Calculations on SrSc$_2$FeO$_6$ in R$\bar{3}$, no. 148 with HSE12s yield an average DOS within approximately ±0.4 eV of the Fermi level of 0.271 states/eV per atom, a spin polarization near E$_F$ of 99.99 % and a maximum local spin moment of 3.983 μ_B.
With r2SCAN+rVV10, we obtain for cobalt substituting for magnesium (Co$_{\mathrm{Mg}}$) in Mg$_6$Si$_2$N in Fm$\bar{3}$m, no. 225 (1 of 48 replaced) an average DOS within approximately ±0.4 eV of the Fermi level of 0.352 states/eV per atom, a spin polarization near E$_F$ of -2.29 %, a net spin magnetic moment per cell of 1.579 μ_B and a maximum local spin moment of 1.701 μ_B.
Calculations on iron substituting for molybdenum (Fe$_{\mathrm{Mo}}$) in A15 Mo$_3$Al (4.17% Fe-doped) with HSE06 yield an average DOS within approximately ±0.4 eV of the Fermi level of 0.400 states/eV per atom.
Calculations on lead substituting for aluminum (Pb$_{\mathrm{Al}}$) (next to 4 Cu) in CoCu$_3$Al$_5$ in C2, no. 5 (1 of 20 replaced) with r2SCAN yield an average DOS within approximately ±0.4 eV of the Fermi level of 0.375 states/eV per atom, a spin polarization near E$_F$ of -18.23 % and a maximum local spin moment of 1.766 μ_B.